Calculated properties

formula & system & functional & remark & maximum cross section σ_max of the sole O K-edge absorption peak [Mb] \\
\hline
amorphous-phase InGaZnO4 & mean spectrum of 8 random O atoms, defect-free, melt-quenched sample 8, broadened by 1 eV, energy scale aligned to the experimental peak of ZnO & r2SCAN with half a core hole & not checked against measurements; a learned potential made the glass & 0.98 \\